First-principles data

HSE06 predicts that monoclinic Mg₃SeTe₂ (space group No. 9) has a calculated band gap of 3.2 eV.
HISS gives a (001)-oriented monoclinic MnO₄Ti surface (space group No. 13) (4.9 Å film) (remark: not the ground state) a calculated band gap of 2.9 eV.
PBEsol gives monoclinic Pb₆S₂SeTe₃ (space group No. 12) a min. optical phonon freq. at Γ (imag. as negative) of 35.47 cm^-1.
HSE06 gives a (100)-oriented tetragonal BaGe₂MgPt surface (space group No. 119) (8.8 Å film) a calculated band gap of 0.0 eV.
r2SCAN+rVV10 predicts that orthorhombic MoSe₃TaTe (space group No. 25) (remark: doubtful: the cell's symmetry or starting geometry may have kept it from a lower structure) has an electronic DOS in a window of about ±0.4 eV centered on the Fermi energy of 0.567 states/eV per atom.
r2SCAN predicts that Ba2VSeS3 (space group P21) has an electronic DOS in a window of about ±0.4 eV centered on the Fermi energy of 0.261 states/eV per atom, a near-EF spin polarization of 99.29 %, a maximum site-projected spin moment of 0.999 μB and a mixing enthalpy with respect to P21/m Ba₂VS₄ and P21/m Ba₂VSe₄ of 10.33 meV atom⁻¹.
LDA gives monoclinic Nb₄NiRu₅ (space group No. 12) an electronic DOS in a window of about ±0.2 eV centered on the Fermi energy of 0.699 states/eV per atom.
PBEsol gives the (001) surface of Hf2IrPd (space group C2/m) (13.3 Å film) a work function Φ of 4.4 eV.